Computed values

substitutional Sc on the Si site 0.5 Å below the Si/Ti-terminated C54-TiSi2(131) surface (axes a < b < c, Sc relaxes off the site) was studied in rev-vdW-DF2 (remark: a host atom moved far off its site), where its perpendicular height of scandium measured from the outermost atoms of the clean surface equals -0.02 Å, its Sc displacement from the ideal lattice site equals 0.90 Å, its closest scandium–silicon contact distance equals 2.71 Å, its closest scandium–titanium contact distance equals 2.83 Å, its partial charge on Sc from Bader analysis equals 1.29 e and its maximum relaxation distance of any host atom equals 1.22 Å.